Simulation summary

According to r²SCAN, KAg(CN)2 [P-31c, no. 163] has a formation energy per atom of -0.05 eV/atom. Experiment gives it a formation enthalpy of -16.3 kJ/mol (298.15 K).
According to HSE06, Ca4Bi6O13 [Amm2] has a formation energy per atom of -1.80 eV/atom.
At the r²SCAN level, CaF2-type CoSi2 shows a formation energy per atom of -0.40 eV/atom. In experiments on it, the formation enthalpy is -24.6 kcal/mol, or -0.356 eV/atom (298 K).
At the r²SCAN level, chalcopyrite GaAlP2 shows a formation energy per atom of -0.63 eV/atom.